DFT results

1. amorphous InGaZnO4 of low density (5.53 g/cm³), Ga atom (bonded to 4 O; 3.52 Å from the defect) at an O vacancy holding one H (charge +1; as H on metal; the missing O was bonded to 3 In and 1 Ga; nearest metals Ga at 1.9 Å, In at 2.5 Å, In at 2.5 Å, In at 2.6 Å and Ga at 3.3 Å): DFT (r2SCAN) (remark: such values missed their lab check; a learned potential made the glass) ⁷¹Ga quadrupolar coupling constant C_Q -18.1 MHz, quadrupolar asymmetry parameter ηQ 0.52